{"formula": "Ca2ZrSnO6", "sg": "No. 123", "xc": "PBEsol", "average volume per atom [A^3/atom]": 13.4}
{"formula": "defect chalcopyrite zinc gallium selenide", "xc": "PBEsol", "enthalpy of formation [eV/atom]": -0.62}
{"formula": "Eu4BC4", "sg": "No. 55", "xc": "PBE+U", "net magnetization [Bohr magnetons per atom]": 3.30}
{"formula": "NiCo2Te4", "sg": "Fd-3m", "xc": "PET-OMat-S (machine-learned potential)", "remark": "without LO-TO splitting", "highest phonon wavenumber at q = 0 (without LO–TO splitting) [cm^-1]": 234}